Computed values

| Formula | Space group | System | Method | Remark | Result |
|---|---|---|---|---|---|
| Ni2HfGe2 | I4/mmm | neutral Ge-on-Ni antisite, 25-atom cell | GGA-PBEsol | - | density of states within about 0.4 eV of the Fermi level 0.415 states/eV per atom |
| GaCoGe | - | (110)-oriented film, with a thickness of about 10 Å, orientation given in the ordered crystal's own axes | GGA-PBEsol | - | calculated band gap 0.00 eV |
| Y2MgF8 | C2/m, monoclinic | (001) facet, thickness t = 4.3 Å | HSE06 | - | calculated band gap 9.31 eV |
| AlGa4N2As3 | R3m, rhombohedral | (11-20) facet, thickness t = 5.5 Å | GGA-PBEsol | - | electron affinity 4.46 eV |
| 4H(b)-tantalum diselenide | - | point defect Au_Ta (site 2 of 2), sublattice concentration 1/12 | HSE06+D3(BJ) | - | substitution energy 4.61 eV |
| Bi3AsTe3 | P21/m | (010) surface, 10.8 Å film | MVS | - | work function 4.64 eV |
| Co2GaGe2 | P-3m1 | (0001) surface, 18.9 Å film | r²SCAN | - | surface energy 1.16 J/m2 |
| Al2Mo2TaW3 | Pmm2, orthorhombic | - | GGA-PBEsol | - | volume 15.4 Å³/atom |
| distrontium cuprate | Immm, orthorhombic | point defect Pb_Sr, sublattice concentration 1/10 | HSE06 | - | density of states within about 0.4 eV of the Fermi level 0.095 states/eV per atom |
| Sn6Al2Zn8Sr3Ba | Fmm2, orthorhombic | - | r²SCAN | - | density 5.961 g/cm³; mean distance to the nearest neighbour 2.850 Å; lattice constant a 9.047 Å; lattice constant b 9.056 Å; lattice constant c 22.98 Å; mean distance from Ba to its 16 nearest neighbours 3.571 Å |
| CoSb2O3Br2 | - | point defect Cl_O (site 2 of 2) in a sheet, sublattice concentration 1/12 | r²SCAN | not the ground state; doubtful | work function 3.96 eV |
| InPd6Sb | P4/mmm, tetragonal | neutral point defect V_Pd (site 2 of 2), 32-atom supercell, referenced to the pure elements | MACE-MPA-0 (machine-learned potential) | - | formation energy 1.04 eV |
| palladium selenite | - | two-dimensional structure | AM05 | - | electron affinity 4.38 eV |
| Fe2PtNi4 | Cm | - | GGA-PBEsol | - | magnetic moment 1.17 μB/atom |
| Sn2Hg2Ag4Se3S5 | P1, triclinic | - | r²SCAN | doubtful: the gap is so narrow that the bands may be inverted | electron effective mass 0.06 m_e |
| Ag2Cu7 | R-3 | Pt substituting for Cu (next to 6 Ag and 6 Cu), 1 in 28 | HSE12s | - | density of states within about 0.4 eV of the Fermi level 0.228 states/eV per atom |
| Nb5Ta | F-43m, cubic | - | GGA-PBEsol | - | formation energy 0.15 eV/atom |
| Nb3S4 | P-3m1, trigonal | point defect Mo_Nb (site 1 of 2), sublattice concentration 1/12 | PET-OMat-S (machine-learned potential) | doubtful: it includes the strain energy of another functional's geometry | substitution energy 1.18 eV |
| AlCuCoTa | P4mm, tetragonal | - | r²SCAN | - | volume 13.1 Å³/atom |
| chalcopyrite copper aluminum disulfide | I-42d, tetragonal | point defect Pd_Al, sublattice concentration 1/8 | r2SCAN+rVV10 | doubtful: the moment doesn't fit the electron count, so bands are partly filled on this k-mesh | net spin moment of the cell 1.667 μB; largest spin moment on one atom 0.484 μB |
| AlIn2Sc3N6 | P-3m1, trigonal | point defect P_N (site 3 of 3), sublattice concentration 1/18 | GGA-PBEsol | - | calculated widest gap near the Fermi level 0.945 eV; calculated gap between filled and empty levels 0.945 eV |
| AlScY2N4 | I-4, tetragonal | - | GGA-PBEsol | - | formation energy -1.50 eV/atom |
| GaZnSr | P63/mmc, hexagonal | (11-20) facet, thickness t = 6.8 Å | r²SCAN | - | surface energy 0.92 J/m2 |
| D019 Ir3Mo | - | point defect Ti_Mo, sublattice concentration 1/6 | r²SCAN | - | density of states within about 0.4 eV of the Fermi level 0.532 states/eV per atom |
| Sn2InLa6 | P-62m, hexagonal | (10-10) facet, thickness t = 22.6 Å | r2SCAN+D3(BJ)-ATM | - | density of states within about 0.2 eV of the Fermi level 1.305 states/eV per atom |
| La2AlSi | P21/m | (100) surface, 11.7 Å film | HSE06 | - | density of states within about 0.2 eV of the Fermi level 0.919 states/eV per atom |
| PdRhO2 delafossite | - | neutral point defect V_Rh, 28-atom supercell, referenced to the pure elements | r²SCAN | - | formation energy 2.34 eV |
| Zn5MgSe4Te2 | P31m, trigonal | (10-10) facet, thickness t = 6.2 Å | GGA-PBEsol | - | calculated smallest direct gap 2.447 eV |
| Mn2Pt6Ni | Fmmm | (010) surface, 11.3 Å film | SOGGA | not the ground state; doubtful: it includes the strain energy of another functional's geometry | surface energy 2.09 J/m2 |
| Al4Mn4WCr3Mo4 | P-43m, cubic | - | LDA | - | magnetic moment 0.38 μB/atom |
| SnCdSiO5 | C2/c, monoclinic | neutral point defect Si_Sn, 48-atom supercell, referenced to the pure elements | GGA-PBEsol | - | formation energy -2.44 eV |
| CuYMg11 | C2/m, monoclinic | point defect Li_Mg (next to 1 Cu, 9 Mg and 2 Y), 2.27% Li-doped | r²SCAN | doubtful | density of states within about 0.4 eV of the Fermi level 0.467 states/eV per atom |